{"formula": "(2×1) Si(100) with one hydrogen atom chemisorbed on each atom of the surface dimers", "case": "etch step (*Si)2(*SiH)SiH + F2(g) → (*Si)(*SiH)SiHF + *SiF (F2 breaking the Si-Si back bond; biaxially strained by -2%), 1.14 nm² slab model", "xc": "HSE06-D3(BJ)//r2SCAN+rVV10", "remark": "its k-points omit Γ, so the gap may be too wide", "theoretical gap of the thin slab with its surface states (before the step) [eV]": 2.12, "highest occupied level of the slab (before the step, relative to vacuum) [eV]": -5.30, "lowest unoccupied level of the slab (before the step, relative to vacuum) [eV]": -3.18, "theoretical gap of the thin slab with its surface states (after the step, with any gaseous product gone) [eV]": 2.13, "highest occupied level of the slab (after the step, with any gaseous product gone, relative to vacuum) [eV]": -5.62, "lowest unoccupied level of the slab (after the step, with any gaseous product gone, relative to vacuum) [eV]": -3.49}
{"formula": "gaseous Ni(dmamp)", "case": "name: (1-dimethylamino-2-methyl-2-propoxo)nickel", "xc": "G0W0@ωB97X-D3(BJ)//ωB97X-D3(BJ)", "remark": "not checked against measurements", "binding energy of occupied level 37 (counted from the highest, with levels of like energy grouped) [eV]": 29.3}
{"formula": "Mo-O bond breaking by HF2⁻(aq) in MoO3 modeled as a MoO2(OH)-OMoO2OH cluster", "case": "microsolvated by 6 extra waters, 1 mol/L etchant, metal binds the entering ligand first", "xc": "r2SCAN-D4/SMD//B3LYP-D4", "remark": "this method missed its lab check; the change with temperature is unreliable; the metal has fewer neighbors than in many solids, so may react far more easily than its film; the metal may hold too few waters; ωB97M-V's barriers on metals are below measured ones; forms with a further bridge, which can be much lower, were left out", "log10 of the Eyring rate per bond in s⁻¹ (80 °C, 1 mol/L of etchant)": 7.6}
{"formula": "gas-phase dissociative ionization e⁻ + SbMe2Ph → SbMe2 + Ph⁺ + 2 e⁻", "xc": "r2SCAN-D4//ωB97X-D3(BJ)", "remark": "not checked against measurements", "thermochemical threshold energy at 0 K [eV]": 10.94}
{"formula": "bare tetragonal SrTiO3(001), SrO-ended", "case": "ordered monolayer of the carboxylic acid C9H18O2 (R-COOH → RCOO* + H*, R = octyl, H* on a surface anion)", "xc": "optB88-vdW on rev-vdW-DF2 geometries", "remark": "this kind of calculation missed its lab check", "packing density with the lowest energy per molecule (out of 3.3 and 4.95) [molecules/nm²]": 3.30}
{"formula": "Al(CH3CH(CH2)CH3)2(Me-amd) adsorbed on Al-terminated Ni2Al3(10-11)", "case": "Me-amd: N,N'-dimethylacetamidinate", "xc": "rev-vdW-DF2", "remark": "this method missed its lab check", "adsorption energy (negative if bound) [eV]": -2.36, "formation energy (against Al(s), CH4(g), NH3(g) and H2(g)) [eV]": 6.09}
{"formula": "bixbyite indium sesquioxide", "sg": "No. 206", "case": "H_i–F_i, M_tot = 1 μ_B at q = +1, M_tot = 0 μ_B at q = 0", "xc": "DD-r2SCAN", "remark": "the host itself traps this carrier about as well", "transition level above valence band (+1/0) [eV]": 0.76, "transition level below conduction band (+1/0) [eV]": 2.76}
{"formula": "wurtzite Al0.67Sc0.33N(0001) capacitor with short-circuited Mo(110) electrodes", "case": "8 cation planes thick, ordered alloy with zigzag chains of the rarer cation, bcc Mo strained to fit the film, abrupt single-domain model, with Ta in place of the metal of the electrode's first plane at its top interface, polarized toward the top interface, planes counted from the interface that the polarization points away from", "xc": "r2SCAN+rVV10", "remark": "not checked against measurements", "density of states at the Fermi level in cation plane 1 [per eV per cation]": 0.041, "density of states at the Fermi level in cation plane 2 [per eV per cation]": 0.0043, "density of states at the Fermi level in cation plane 3 [per eV per cation]": 0.00055, "density of states at the Fermi level in cation plane 4 [per eV per cation]": 7.9e-05, "density of states at the Fermi level in cation plane 5 [per eV per cation]": 0.00018, "density of states at the Fermi level in cation plane 6 [per eV per cation]": 0.00084}
{"formula": "CoH(PF3)4* dissociation into Co(PF3)4* and H* on Si-terminated CoSi2(111) with 4.7 preadsorbed I atoms per nm²", "case": "lateral cell area: 1.49 nm²", "xc": "optB88-vdW//rev-vdW-DF2", "remark": "the same calculation in rev-vdW-DF2 missed its lab check on clean surfaces' barriers", "activation barrier from the adsorbed reactant [eV]": 0.67, "energy of the transition state relative to the gas-phase reactant [eV]": -0.01, "energy of the transition state less that on the clean surface, both relative to the gas [eV]": -0.15}
{"formula": "Ta", "sg": "Im-3m", "case": "randomly placed W atoms on Ta sites, 6.0 per 100 lattice sites", "xc": "r2SCAN on PBEsol geometries", "density of states at the Fermi level [states/(eV atom)]": 1.1}
{"formula": "rutile SnO2", "sg": "P42/mnm", "case": "Cd on Sn's site, net spin 1 μB at charge -1 and 0 μB at charge -2", "xc": "HISS", "remark": "such values missed their lab check", "vertical emission energy if radiative (electron capture at charge -1) [eV]": 0.79, "vertical photoionization energy (electron release from charge -2) [eV]": 3.14, "vertical emission energy if radiative (hole capture at charge -2) [eV]": 0.91, "vertical photoionization energy (hole release from charge -1) [eV]": 3.26}
{"formula": "reaction Mo((CH3)3CN)2* → Mo(CH3C(CH2)(CH3)N)((CH3)3CN)* + H* on Mo/Si-terminated tetragonal MoSi2(110)", "xc": "RPBE//rev-vdW-DF2", "remark": "this method puts whole depositions too far uphill", "reaction energy (each species adsorbed separately) [eV]": 0.47}